First-principles data

PBEsol run on W2Co2BAs in Pmn21, (100) surface, 3.4 Å film finished: calculated E_gap = 0.00 eV
PBE run on YNbO4 in P2/c, (001) surface, 5.3 Å film finished: calculated E_gap = 4.09 eV [measured: bulk YNbO4 (C2/c): band gap 4.1 eV]
HSE06@PBE run on rhombohedral ordered Ge0.25Si0.75(11-20) in No. 160, 7.8 Å thick hydrogen-passivated film finished: calculated E_gap = 1.83 eV
r2SCAN run on trigonal SrZn2AsSb(11-20) in No. 156, film 8.7 angstroms in thickness finished: calculated E_gap = 1.08 eV